Computed values

r²SCAN gives zinc- and hafnium-codoped wurtzite AlN, with 8.33% and 8.33% of cation sites occupied, respectively ((0001) growth plane, 0% biaxial strain, one quasi-random Al40Zn4Hf4N48 simulation cell, free of domain walls) (remark: not checked against measurements) an e33 piezoelectric coefficient of 1.70 C/m², an e31 piezoelectric coefficient of -0.64 C/m², an e15 piezoelectric coefficient of -0.29 C/m² and an e31,f of -1.24 C/m².
r²SCAN predicts that wurtzite Al0.75Sc0.25N with compensating vacancies on 2.08% of the cation sites and compensating vacancies on 2.08% of the N sites (stress-free, one quasi-random Al35Sc12N47 cell, single domain) has an e33 piezoelectric coefficient of 2.40 C/m², an e31 piezoelectric coefficient of -0.60 C/m², an e15 piezoelectric coefficient of -0.21 C/m² and an e31,f of -1.90 C/m².
LDA predicts that wurtzite Al0.75Sc0.25N with oxygen substituted on 6.25% of anion sites and a compensating cation-vacancy concentration of 2.08% of cation sites ((0001) growth plane, +1% biaxial strain, one quasi-random Al35Sc12N45O3 simulation cell, free of domain walls) (remark: not checked against measurements) has an e33 piezoelectric coefficient of 2.55 C/m², an e31 piezoelectric coefficient of -0.68 C/m², an e15 piezoelectric coefficient of -0.23 C/m² and an e31,f of -2.21 C/m².
HSE06 gives ZrO2 (polar orthorhombic, Pca2_1) co-doped with Gd on 12.5% and Ti on 6.25% of cation sites, with charge-compensating vacancies on 3.12% of the O sublattice (zero stress, single Zr26Gd4Ti2O62 SQS, single domain, axis 1 ∥ long axis, axis 3 ∥ P (fluorite reference)) (remark: not checked against measurements; the polar phase is strongly distorted) an e33 piezoelectric coefficient of -0.54 C/m², an e31 piezoelectric coefficient of -0.77 C/m², an e32 piezoelectric coefficient of -0.55 C/m², an e15 piezoelectric coefficient of 0.03 C/m² and an e24 piezoelectric coefficient of 0.70 C/m².
r2SCAN+rVV10 gives calcium- and titanium-codoped wurtzite AlN, with 16.7% and 16.7% of cation sites occupied, respectively ((0001) growth plane, -3% biaxial strain, one quasi-random Al32Ca8Ti8N48 simulation cell, free of domain walls) (remark: not checked against measurements) an e33 piezoelectric coefficient of 0.95 C/m², an e31 piezoelectric coefficient of -0.73 C/m², an e15 piezoelectric coefficient of -0.51 C/m² and an e31,f of -1.12 C/m².
r²SCAN gives the polar Pca2₁ phase of Hf0.5Zr0.5O2 with 6.25 cat.% Ca and compensating vacancies on 3.12% of O sites (one Hf15Zr15Ca2O62 quasi-random supercell as a single-domain (001) film, equibiaxial strain of -2%, Voigt axes set with 1 on the long axis and 3 on the polarization vector counted from the fluorite structure) (remark: not checked against measurements) an e33 piezoelectric coefficient of -0.45 C/m², an e31 piezoelectric coefficient of -0.19 C/m², an e32 piezoelectric coefficient of -1.64 C/m², an e15 piezoelectric coefficient of 0.05 C/m² and an e24 piezoelectric coefficient of 0.71 C/m².
PBEsol predicts that the polar Pca2₁ phase of Hf0.5Zr0.5O2 with 12.5 cat.% Gd and compensating vacancies on 3.12% of O sites (one Hf14Zr14Gd4O62 quasi-random supercell as a single-domain (111) film, equibiaxial strain of -2%, Voigt axes set with 1 on the long axis and 3 on the polarization vector counted from the fluorite structure) (remark: not checked against measurements) has an e33 piezoelectric coefficient of -1.10 C/m², an e31 piezoelectric coefficient of -0.37 C/m², an e32 piezoelectric coefficient of -1.09 C/m², an e15 piezoelectric coefficient of 0.12 C/m² and an e24 piezoelectric coefficient of 0.73 C/m².
HSE06 predicts that Zn0.67Mg0.33O (wurtzite), Zr content 4.17% of cation sites, compensating cation vacancies 4.17% of cation sites (cell and ions relaxed to zero stress, one Zn28Mg16Zr2O48 SQS cell, single ferroelectric domain) (remark: not checked against measurements) has an e33 piezoelectric coefficient of 1.43 C/m², an e31 piezoelectric coefficient of -0.44 C/m², an e15 piezoelectric coefficient of -0.34 C/m² and an e31,f of -1.38 C/m².
r²SCAN gives polar orthorhombic (Pca21) Hf0.5Zr0.5O2 with N on 1.56% of the anion sites and F on 1.56% of the anion sites (stress-free, one quasi-random Hf16Zr16O62NF cell, single domain, axis 1 the long one and 3 along the polarization as counted from fluorite) (remark: not checked against measurements) an e33 piezoelectric coefficient of -1.24 C/m², an e31 piezoelectric coefficient of -1.81 C/m², an e32 piezoelectric coefficient of -1.60 C/m², an e15 piezoelectric coefficient of -0.30 C/m² and an e24 piezoelectric coefficient of 0.65 C/m².
r²SCAN gives the polar Pca2₁ phase of ZrO2 with 3.12 cat.% Mg and compensating vacancies on 1.56% of O sites (one Zr31MgO63 quasi-random supercell as a single-domain (001) film, equibiaxial strain of +3%, Voigt axes set with 1 on the long axis and 3 on the polarization vector counted from the fluorite structure) (remark: not checked against measurements) an e33 piezoelectric coefficient of -2.48 C/m², an e31 piezoelectric coefficient of -4.48 C/m², an e32 piezoelectric coefficient of -2.78 C/m², an e15 piezoelectric coefficient of -0.75 C/m² and an e24 piezoelectric coefficient of 0.40 C/m².
LDA predicts that the polar Pca2₁ phase of Hf0.5Zr0.5O2 with 6.25 cat.% Ga and compensating vacancies on 1.56% of O sites (one Hf15Zr15Ga2O63 quasi-random supercell as a single-domain (111) film, equibiaxial strain of +2%, Voigt axes set with 1 on the long axis and 3 on the polarization vector counted from the fluorite structure) (remark: not checked against measurements; functionals disagree widely) has an e33 piezoelectric coefficient of -1.28 C/m².
r2SCAN+rVV10 predicts that the polar Pca2₁ phase of ZrO2 with 12.5 cat.% Sb and compensating vacancies on 3.12% of O sites (zero stress, single Zr28Sb4O62 SQS, single domain, axis 1 ∥ long axis, axis 3 ∥ P (fluorite reference)) (remark: not checked against measurements; functionals disagree widely) has an e33 piezoelectric coefficient of -2.39 C/m².
r2SCAN+rVV10 predicts that wurtzite-structure GaN with 33.3% of its cation sites occupied by Lu ((0001) growth plane, -2% biaxial strain, one quasi-random Ga32Lu16N48 simulation cell, free of domain walls) (remark: not checked against measurements) has an e33 piezoelectric coefficient of 1.16 C/m², an e31 piezoelectric coefficient of -0.61 C/m², an e15 piezoelectric coefficient of -0.44 C/m² and an e31,f of -1.17 C/m².
r²SCAN gives HfO2 (polar orthorhombic, Pca2_1) co-doped with Y on 6.25% and Sc on 6.25% of cation sites, with charge-compensating vacancies on 3.12% of the O sublattice (zero stress, single Hf28Y2Sc2O62 SQS, single domain, axis 1 ∥ long axis, axis 3 ∥ P (fluorite reference)) (remark: not checked against measurements) an e33 piezoelectric coefficient of -0.95 C/m², an e31 piezoelectric coefficient of -1.15 C/m², an e32 piezoelectric coefficient of -1.21 C/m², an e15 piezoelectric coefficient of -0.10 C/m² and an e24 piezoelectric coefficient of 0.57 C/m².
r2SCAN+rVV10 predicts that calcium- and hafnium-codoped wurtzite GaN, with 8.33% and 8.33% of cation sites occupied, respectively ((0001) growth plane, 0% biaxial strain, one quasi-random Ga40Ca4Hf4N48 simulation cell, free of domain walls) (remark: not checked against measurements) has an e33 piezoelectric coefficient of 1.13 C/m², an e31 piezoelectric coefficient of -0.47 C/m², an e15 piezoelectric coefficient of -0.32 C/m² and an e31,f of -0.88 C/m².
PBEsol predicts that wurtzite-structure Al0.83Sc0.17N with 16.7% of its cation sites occupied by Gd (cell and ions relaxed to zero stress, one Al32Sc8Gd8N48 SQS cell, single ferroelectric domain) (remark: not checked against measurements) has an e33 piezoelectric coefficient of 2.20 C/m², an e31 piezoelectric coefficient of -0.70 C/m², an e15 piezoelectric coefficient of -0.36 C/m² and an e31,f of -1.97 C/m².
PBEsol predicts that polar orthorhombic (Pca21) ZrO2 ((011) film at -3% biaxial strain, single domain, axis 1 the long one and 3 along the polarization as counted from fluorite) (remark: not checked against measurements) has an e33 piezoelectric coefficient of -2.06 C/m², an e31 piezoelectric coefficient of -0.70 C/m², an e32 piezoelectric coefficient of -1.61 C/m², an e15 piezoelectric coefficient of 0.01 C/m² and an e24 piezoelectric coefficient of 1.05 C/m².
r²SCAN gives wurtzite GaN with Y on 33.3% of the cation sites ((0001) film at +3% biaxial strain, one quasi-random Ga32Y16N48 cell, single domain) (remark: not checked against measurements) an e33 piezoelectric coefficient of 2.18 C/m², an e31 piezoelectric coefficient of -0.42 C/m², an e15 piezoelectric coefficient of -0.14 C/m² and an e31,f of -1.53 C/m².
r²SCAN gives polar orthorhombic (Pca21) Hf0.5Zr0.5O2 with Ho on 6.25% of the cation sites and compensating vacancies on 1.56% of the O sites (stress-free, one quasi-random Hf15Zr15Ho2O63 cell, single domain, axis 1 the long one and 3 along the polarization as counted from fluorite) (remark: not checked against measurements) an e33 piezoelectric coefficient of -1.26 C/m², an e31 piezoelectric coefficient of -1.54 C/m², an e32 piezoelectric coefficient of -1.56 C/m², an e15 piezoelectric coefficient of -0.24 C/m² and an e24 piezoelectric coefficient of 0.65 C/m².
r2SCAN+rVV10 predicts that polar orthorhombic (Pca21) Hf0.5Zr0.5O2 (zero stress, single Hf16Zr16O64 SQS, single domain, axis 1 ∥ long axis, axis 3 ∥ P (fluorite reference)) (remark: not checked against measurements) has an e33 piezoelectric coefficient of -1.52 C/m², an e31 piezoelectric coefficient of -1.60 C/m², an e32 piezoelectric coefficient of -1.65 C/m², an e15 piezoelectric coefficient of -0.24 C/m² and an e24 piezoelectric coefficient of 0.68 C/m².
r2SCAN+rVV10 predicts that polar orthorhombic (Pca21) HfO2 (stress-free, single domain, axis 1 the long one and 3 along the polarization as counted from fluorite) (remark: not checked against measurements) has an e33 piezoelectric coefficient of -1.40 C/m², an e31 piezoelectric coefficient of -1.56 C/m², an e32 piezoelectric coefficient of -1.44 C/m², an e15 piezoelectric coefficient of -0.23 C/m² and an e24 piezoelectric coefficient of 0.64 C/m².
PBEsol gives wurtzite-structure GaN with 16.7% of its cation sites occupied by Er (cell and ions relaxed to zero stress, one Ga40Er8N48 SQS cell, single ferroelectric domain) (remark: not checked against measurements) an e33 piezoelectric coefficient of 1.27 C/m², an e31 piezoelectric coefficient of -0.53 C/m², an e15 piezoelectric coefficient of -0.31 C/m² and an e31,f of -1.04 C/m².
PBEsol predicts that wurtzite-structure GaN with 6.25% of its cation sites occupied by B (cell and ions relaxed to zero stress, one Ga45B3N48 SQS cell, single ferroelectric domain) (remark: not checked against measurements) has an e33 piezoelectric coefficient of 0.68 C/m², an e31 piezoelectric coefficient of -0.40 C/m², an e15 piezoelectric coefficient of -0.26 C/m² and an e31,f of -0.57 C/m².
r²SCAN gives wurtzite AlN with Lu on 16.7% of the cation sites ((0001) film at +2% biaxial strain, one quasi-random Al40Lu8N48 cell, single domain) (remark: not checked against measurements) an e33 piezoelectric coefficient of 2.27 C/m², an e31 piezoelectric coefficient of -0.59 C/m², an e15 piezoelectric coefficient of -0.16 C/m² and an e31,f of -1.63 C/m².